compound & case & method & remark & result \\
\hline
Σ5 [001](310) symmetric tilt grain boundary in fcc Ir & - & r²SCAN & not checked against measurements & separation energy 5.01 J/m^2 \\
hcp Ru(0001) / 2.4 O atoms per nm² / CsCl-type NiAl(110) junction & bottom-up layer order, 13:7 surface-cell ratio, up to 1.1% applied strain, close-packed rows parallel & RPBE & the same calculation in r2SCAN missed its lab check; an idealized interface; the parted faces rebuild; a lower structure may exist & interface-stack work of separation, weakest plane 2.35 J/m^2 \\
the (11-24)[1-100] symmetric tilt grain boundary in hcp Zr & - & r²SCAN & not checked against measurements; r2SCAN puts another bulk phase lower; a lower structure may exist; the work of separation may be too high; may not be converged; may depend on the cell's size; the boundary is a wide layer & separation energy 3.36 J/m^2 \\
Σ11 (7 7 10)/(1 1 14)[1-10] asymmetric tilt grain boundary in bcc W & - & r²SCAN & not checked against measurements & separation energy 5.34 J/m^2 \\
Σ7 (21-30) twin boundary in WC-type TaN & - & r²SCAN & not checked against measurements; a lower structure may exist & separation energy 4.87 J/m^2 \\
Σ79 (10 7 3)[-111] symmetric tilt grain boundary in fcc Cu & - & RPBE & not checked against measurements & separation energy 1.92 J/m^2 \\
the Al-terminated θ-CuAl2(110) / 11.5 C atoms per nm² / Al2-terminated θ-CuAl2(110) junction & listed from the bottom up, close-packed rows parallel & r²SCAN & this method missed its lab check; an idealized interface; the parted faces rebuild; a lower structure may exist & interface-stack work of separation, weakest plane 2.28 J/m^2 \\
Mo-terminated A15 Mo3Si(001) / 2.8 O atoms per nm² / Mo2Si-terminated A15 Mo3Si(001) junction & bottom layer named first, in-plane close-packed directions parallel & GGA-PBEsol & the same calculation in r2SCAN missed its lab check; an idealized interface & interface-stack work of separation, weakest plane 4.05 J/m^2 \\